We ran r2SCAN+rVV10 on rev-vdW-DF2 geometries on an ordered monolayer of the carboxylic acid C7H5F9O2 (R-COOH → RCOO* + H*, R = 1H,1H,2H,2H-perfluorohexyl, H* on a surface anion) on bare rutile TiO2(110) (remark: not checked against measurements; sensitive to the slab's thickness; a small difference, which magnifies errors; at one density or more, protons moved, so the layer isn't quite the equation's product) and found that its reaction energy per additional molecule as coverage goes from 2.61 to 3.49 nm⁻² (negative if favourable) is -1.2 eV.